Computed values

r²SCAN predicts that the recoil ejection of SiH from the surface of H-passivated 2×1 Si(100) surface with each dimer atom capped by a single H (T = 0 K, supercell area 1.18 nm², outward normal recoil of the whole SiH species, with its Si atom 1.39 Å deeper than the topmost atom and 3 Si–Si bonds to the surface) has a mean length of its Si-Si bonds to the surface (before the kick) of 2.38 Å, a Si-H bond length within the group (before the kick) of 1.49 Å and a total Bader charge of the group (before the kick) of -0.01 e.